Simulation summary

In the lab, unstrained Co0.25Ni0.75 (alloy, Fm-3m) shows a saturation moment per atom of 0.89 μB. According to HSE, the Co-Ni compound CoNi3 in P-6m2 ((0001)-plane biaxial strain: +1.5%, cell clamped out of plane) has a net spin moment of 1.12 μB per atom.
According to r2SCAN+D3(BJ), C14H10Ga2Cl4O4 in P-1 (remark: without LO-TO splitting) has a maximum zone-center phonon frequency (no LO-TO splitting) of 3206 1/cm.
At the GGA-PBEsol level, Cs2U2O7 in C2/m shows a theoretical VBM–CBM gap of 1.56 eV.
At the r2SCAN+D3(BJ) level, Ti2V2SSe7 in P3m1 (lattice fixed to that of Ti2Mo2SSe7) shows a spin polarisation in the vicinity of the Fermi level of 10.41 % and a largest local magnetic moment (spin contribution) of 1.143 μB.